Calculated properties

V(NEtMe)4 adsorbed on α-cristobalite SiO2(101) with 4.9 single silanols per nm² (not dissociated, surface concentration 0.61E14 cm-2) was studied in HSE06-D3//r²SCAN+rVV10 (remark: the same calculation in r2SCAN+rVV10 missed its lab check), where its adsorption energy E_ads (negative = exothermic) equals -1.11 eV.